{"compound": "trigonal PaTiI6", "space_group": "P-31m, #162", "method": "r2SCAN+U+rVV10", "electron mass (in the ab plane) [m_e]": 45, "electron mass (along c) [m_e]": 2.6}
{"compound": "trigonal CaAg2(CO3)2", "space_group": "P-3, #147", "method": "r2SCAN+rVV10", "electron mass (in the ab plane) [m_e]": 0.57, "electron mass (along c) [m_e]": 0.91}
{"compound": "orthorhombic Ge2Ta2O7", "space_group": "Cmc2_1, #36", "method": "r2SCAN meta-GGA", "electron mass (along a) [m_e]": 0.47, "electron mass (along b) [m_e]": 1.7, "electron mass (along c) [m_e]": 2.5}
{"compound": "C14H11N3S2", "space_group": "P-1", "method": "r2SCAN+rVV10", "electron mass (at 9° from the normal to the ab plane) [m_e]": 2.0, "electron mass (at 11° from b) [m_e]": 8.1, "electron mass (at 9° from the normal to the bc plane) [m_e]": 23}
{"compound": "orthorhombic MnSnOCl2", "space_group": "Cmcm, #63", "method": "r2SCAN+U+rVV10", "electron mass (along a) [m_e]": 0.40, "electron mass (along c) [m_e]": 0.92, "electron mass (along b) [m_e]": 2.3}
{"compound": "Li2Tl2PaSe4", "space_group": "C2/m", "method": "r2SCAN+rVV10", "electron mass (along b) [m_e]": 3.5, "electron mass (at 17° from [101]) [m_e]": 5.7, "electron mass (at 22° from [10−1]) [m_e]": 9.3}
{"compound": "orthorhombic LiBaLuS3", "space_group": "Cmcm, #63", "method": "r2SCAN meta-GGA", "electron mass (along a) [m_e]": 0.30, "electron mass (along b) [m_e]": 0.58, "electron mass (along c) [m_e]": 0.81}
{"compound": "Rb3Ca2USe6", "space_group": "C2/m", "method": "r2SCAN+rVV10", "electron mass (along b) [m_e]": 3.8, "electron mass (along a) [m_e]": 8.4, "electron mass (normal to the ab plane) [m_e]": 22}
{"compound": "trigonal CsDy(SeO4)2", "space_group": "P-3, #147", "method": "r2SCAN meta-GGA", "electron mass (in the ab plane) [m_e]": 0.59, "electron mass (along c) [m_e]": 0.71}
{"compound": "orthorhombic SrMoON2", "space_group": "Pmc2_1, #26", "method": "r2SCAN meta-GGA", "electron mass (along a) [m_e]": 0.40, "electron mass (along c) [m_e]": 0.94, "electron mass (along b) [m_e]": 5.1}
{"compound": "monoclinic Tl2Ti2O5", "space_group": "C2/m, #12", "method": "r2SCAN meta-GGA", "electron mass (along b) [m_e]": 0.46, "electron mass (at 15° from c) [m_e]": 0.55, "electron mass (at 15° from the normal to the bc plane) [m_e]": 0.76}
{"compound": "trigonal CsRbKSb", "space_group": "P-3m1, #164", "method": "r2SCAN+rVV10", "electron mass (in the ab plane) [m_e]": 0.21, "electron mass (along c) [m_e]": 0.19}